Simulation summary

[transition-state theory on HSE06-D3(BJ)//r²SCAN+rVV10] OH-covered Cu2O(100) (5.6 bridging OH per nm²), a model for native Cu oxide, reaction O-H* + Ru(tmm)(CO)3 → O-Ru(CO)3(tmm·H)* (Ru(tmm)(CO)3 = tricarbonyl(trimethylenemethane)ruthenium) at a full inhibitor layer of 3-hexyne (bound by hexyne + H* → C6H11*; 2.8 per nm²), less one molecule per cell,, 1.43 nm² cell, gas at 10 Pa (remark: not checked against measurements; with estimated vibrations): activation energy for reaction out of the adsorbed state from the Arrhenius equation at 250 °C = 1.85 eV, base-10 logarithm of the unimolecular rate constant from the adsorbed state in s⁻¹ at 250 °C = -5.0, decadic logarithm of the reverse reaction rate constant, k in s⁻¹, at 250 °C = 8.2, log10(r_fwd / s⁻¹) per site at 250 °C, reverse reaction neglected = -10.8
[PBEsol + defect scattering theory] cubic Ag (Fm-3m, No. 225), Ar_Ag: dρ_0/dc (c → 0) = 5.51 μΩ cm per at.%
[DFT-PBEsol] polar orthorhombic Hf0.5Zr0.5O2 (space group Pca2_1) with 6.25% of the cations replaced by Nb and 3.12% of the anions replaced by N, stress-free, one quasi-random Hf15Zr15Nb2O62N2 cell, uniform polarization reversal with the polar and spacer layers swapping roles (remark: not checked against measurements): end-point energy difference of the switching path (final minus initial) at fixed dopant arrangement = 4.4 meV per formula unit, ferroelectric polarization Ps along c, half of the total reversal 2P_s = 55.3 μC cm⁻²
[a collision-limit estimate on PBE0-D3(BJ)] gas-phase reaction AlMe(OMe)2 → AlMe(OMe) + OMe (remark: not checked against measurements): maximum possible log10 k∞ at 200 °C, k∞ in s⁻¹ = -30.9, maximum possible log10 k∞ at 300 °C, k∞ in s⁻¹ = -22.3, maximum possible log10 k∞ at 400 °C, k∞ in s⁻¹ = -16.2
[DFT (r2SCAN)] Si (Fd-3m), Si vacancy at the Lomer edge dislocation, Burgers vector 1/2⟨110⟩, line along ⟨110⟩, glide plane (001), core structure: 5/7 ring, one defect per 15.4 Å of line (remark: the crystal between the cell's cores is strongly sheared): core-centre distance of the minimum-energy site, charge 0 = 4.0 Å
[PBEsol ΔSCF on r²SCAN+rVV10 geometries] hydroxylated α-Al2O3(0001) (15.3 bridging OH/nm²), C atom (in a molecule with no bond to the surface; bonded to 3 H and C; one of 2 alike) of intact adsorbed acetylacetone (enol), coverage 0.73 per nm²: EB(C 1s) (adsorbate-free surface E_vac = 0, calibrated to one experimental line) = 289.76 eV
[DD-PBE0] a-In-Ga-Zn-O (In:Ga:Zn = 3:1:1) containing an O_i defect, at a site where it rests at charge 0 as a peroxide ion, with O bonded to Ga at 2.08 Å, In at 2.11 Å, and O bonded to In at 2.18 Å, In at 2.24 Å, In at 2.43 Å (remark: a learned potential made the glass; not checked against measurements, and a related check on crystals missed; a single hole may be bound too weakly; one site in one model; a lower form of another sort isn't counted): trap depth Ec − Et (0/-) = 1.04 eV, trap depth Ec − Et (-/2-) = 1.53 eV, trap level Et − Ev (0/-) = 2.07 eV, trap level Et − Ev (-/2-) = 1.59 eV
[DFT-PBEsol] NaCl-type AlN with Sc substituting 20.8% of the cations, stress-free, one quasi-random Al38Sc10N48 cell (remark: the same calculation in r2SCAN+rVV10 missed its lab check): ΔE relative to wurtzite = 94.3 meV per formula unit
[r²SCAN+rVV10//rev-vdW-DF2] reaction cyclo[CH2CHCHCHCHCH]* → C6H6* + H* on Si-terminated TiSi(210) (axes b < c < a) (remark: not checked against measurements): reaction energy E_rxn, non-interacting separate adsorbates = -0.50 eV
[ωB97M-V/SMD//B3LYP-D4] H3PO4-assisted hydrolysis of the Si-O bond in SiF3-OB(OH)2 (a borosilicate glass cluster model) in aqueous solution, 3 further explicit waters, etchant at 1 mol/L, associative path (remark: this method missed its lab check; in ωB97M-V/SMD it lies below a neighboring minimum, so is no barrier from that side): ΔG(separated reactants → TS2) at 25 °C (H transfer) = 18.6 kJ/mol, free energy of the H-transfer transition state TS3 relative to the isolated reactants at 25 °C = 37.7 kJ/mol
[rev-vdW-DF2] reaction Ir(EtCp)(chd)* → Ir(cyclo[C(CHCH3)CHCHCHCH])(chd)* + H* on Ir(111), chd: 1,3-cyclohexadiene (remark: this method puts whole depositions too far uphill): reaction energy E_rxn, non-interacting separate adsorbates = -2.99 eV
[r²SCAN ΔSCF on r²SCAN+rVV10 geometries] gaseous tris(tert-butyl)aluminium (Al(tBu)3), Al atom (bonded to 3 C), isolated molecule (remark: its lab check passed, but lacked some of these elements; its calibration, in a metal, may not carry over): Al 2p3/2 binding energy (referenced to the vacuum level, calibrated to one measured line) = 78.66 eV
[ωB97M-V//ωB97X-D3(BJ)] gaseous MoMe, name: methylmolybdenum: Mo 5s AO contribution to the ionized MO (vertical ionization) = 62 %, Mo 4d AO contribution to the ionized MO (vertical ionization) = 26 %, C 2p AO contribution to the ionized MO (vertical ionization) = 8 %, RMS radius of the orbital vacated by vertical ionization = 1.8 Å
[hybrid DFT (HSE06)] O vacancy in the near-interface region of a SiO2/Si3N4 heterostructure, 4.1 Å into the amorphous SiO2 from interface 2, at a site bonded to 2 Si (remark: one site in one model; a metastable level; this method missed its lab check; includes rebonding): ε_vert(+1→0) − E_VBM(a-Si3N4) = 4.20 eV, structural relaxation energy after vertical charging, q = +1 to q = 0 = 2.22 eV, mass-weighted structural difference between the equilibrium geometries in charge states +1 and 0 = 15.4 amu^½ Å
[ωB97X-D3(BJ)] gaseous Co(iPr-amd), name: (N,N'-diisopropylacetamidinato)cobalt: zero-point vibrational energy = 6.671 eV
[HSE06 ΔSCF on r²SCAN+rVV10 geometries] amorphous SiO2 with 4.1 OH groups/nm², C atom (in a molecule with no bond to the surface; bonded to H, C and 2 Co) of intact adsorbed dicobalt hexacarbonyl tert-butylacetylene, coverage 0.69 per nm² (remark: its lab check passed, but had no case like this; one small patch, and a learned potential made the glass; the surface is metastable, as it has a lower form): EB(C 1s) (adsorbate-free surface E_vac = 0, calibrated to one experimental line) = 289.51 eV
[rev-vdW-DF2] reaction MoCl* + H* → Mo* + HCl* on Si-terminated Mo5Si3(110) (remark: this method missed its lab check; the saddle is mainly another motion than the bond's breaking): activation energy Ea (reference: reactants adsorbed separately) = 2.51 eV
[one-shot HSE06 on r²SCAN+rVV10 orbitals and geometries] a free-standing (010) film of 6 cation layers cut from polar orthorhombic (Pca21) Hf0.5Zr0.5O2, polar axis c, Hf and Zr in alternate planes, 1×2 cell, bare (remark: not checked against measurements; it may have no barrier to the lower form; only metastable; the k-mesh can miss a band edge): E_vac − E_VBM averaged over both surfaces = 8.14 eV, depth of the conduction band minimum below the vacuum level, averaged over both faces = 2.79 eV, calculated bandgap (counting any surface states) = 5.35 eV
[RPBE on rescaled rev-vdW-DF2 geometries] Pd substituting for one Al atom at a depth of 2.1 Å in Al/Ni-terminated NiAl(110) (remark: the same calculation in rev-vdW-DF2 missed its lab check on pure metals): formation energy of substitutional Pd on the Al site (referenced to the elemental solids) = 0.96 eV, impurity segregation energy, E(this site) − E(same site type 4.2 Å deep) = 0.18 eV
[rev-vdW-DF2] C penetration TS at CoSi2(111) (Si-terminated), 2.0 C atoms/nm², between its most stable site up to 2.58 Å deep and that 2.58 to 5.16 Å deep (remark: the saddle leads to a state with a displaced host atom): frozen-host vibration frequency of the carbon atom for the softer of its two modes transverse to the path = 444 cm^-1, ν⊥(C) (higher of two modes perpendicular to the path, fixed host) = 763 cm^-1
[HSE06 on r²SCAN geometries] amorphous InGaZnO4, O atom (bonded to 1 In, 1 Ga and 2 Zn; to 2 In and 2 Zn without the defect; 1.78 Å from the defect) at an O vacancy holding one H (charge -1; as H on metal; the missing O was bonded to 2 In and 1 Zn; nearest metals In at 2.0 Å, In at 2.1 Å, Zn at 2.4 Å, Ga at 2.8 Å and Ga at 2.9 Å) (remark: such values missed their lab check; a learned potential made the glass; metals trap two of the electrons, and in HSE06 such forms are almost never as stable as charge +1): ¹⁷O quadrupole coupling constant (C_Q) = 2.27 MHz
[r²SCAN ΔSCF on r²SCAN+rVV10 geometries] hydroxylated monoclinic HfO2(-111), with 2.3 terminal OH and 2.3 bridging OH per nm², surface Hf atom (bonded to 6 O, and to O of the adsorbate; 1.8 Å below the adsorbate-free surface's top heavy atom) beside intact adsorbed CO2, coverage 0.76 per nm² (remark: its lab check passed, but had no case like this; at best metastable, as a reacted form is lower; less sure for a transition metal in a compound): Hf 4f7/2 BE shift from the substrate signal = 0.21 eV, initial-state part of BE(Hf 4f7/2) − BE(substrate Hf 4f7/2) = 0.09 eV, final-state (screening) contribution to the Hf 4f7/2 binding energy shift from the substrate line = 0.12 eV
[r²SCAN+rVV10] model native oxide of W: a-WO3, 4.1 OH nm⁻², reaction O-H* + MoO2Cl2 → O-MoOCl2(OH)*, 1.46 nm² cell (remark: one patch of a glass that a learned potential made): d(H–O) of the new bond in the product = 0.97 Å, d(Mo–O) of the new bond in the product = 2.23 Å
[CCSD(T)//ωB97X-D3(BJ)] H-atom loss on electron ionization of gaseous SnH2(OH2) (products: SnH(OH2)⁺ + H + 2 e⁻) (remark: not checked against measurements): Eth (thermochemical, 0 K) = 8.96 eV